First-principles data

1. zircon-type VGdO₄: r2SCAN total magnetic moment per atom 0.00 Bohr magnetons per atom
2. rhombohedral La₃As₂ [R3̄m]: r2SCAN+rVV10 total magnetic moment per atom 0.00 Bohr magnetons per atom